Computed values

V<sub>3</sub>Ti<sub>4</sub>C<sub>3</sub>N<sub>4</sub> (space group R3m), manganese dopant on a vanadium site (Mn<sub>V</sub>) (site 3 of 3), 16.7% Mn
functional: r²SCAN
remark: doubtful: the cells may be in different spin or electronic states, so their differences needn't come from the stated change
density of states within about 0.4 eV of the Fermi level: 0.463 states/eV per atom
spin polarisation near the Fermi level: 30.49 %
net spin moment of the cell: 8.444 μB

In<sub>12</sub>La<sub>3</sub>Mg (space group P4/mmm), neutral magnesium on the indium site (MgIn) (site 2 of 5), 32-atom cell, from the pure elements
functional: r²SCAN
formation energy: -0.11 eV

Ca3Pt2Rh2Ge4 (space group Immm), neutral Pt vacancy, 33-atom cell, from the pure elements
functional: r²SCAN
formation energy: 2.03 eV

HfCoAl5 (space group P4/mmm), neutral Al vacancy (11-fold site), 28-atom cell
functional: r²SCAN
mean outward shift of the defect site's first shell of neighbours: -0.043 Å
largest shift of a host atom: 0.301 Å

Y2Ir3Zn (space group R-3m), neutral O interstitial, 24-atom cell, from the pure elements
functional: MACE-MPA-0 (machine-learned potential)
formation energy: -1.64 eV

TiZrGe (space group I4/mmm)
functional: r²SCAN
volume: 18.1 Å³ per atom

Cu<sub>2</sub>La<sub>2</sub>O<sub>5</sub> (space group Pbam), vanadium dopant on a lanthanum site, 1 in 8
functional: r²SCAN
remark: doubtful
substitution energy: 3.42 eV

Zn<sub>3</sub>Pd<sub>5</sub>Sr<sub>4</sub> (space group P-6m2), neutral vacancy on the zinc sublattice (VZn) (site 1 of 2), 36-atom cell
functional: optB88-vdW
density of states within about 0.4 eV of the Fermi level: 0.371 states/eV per atom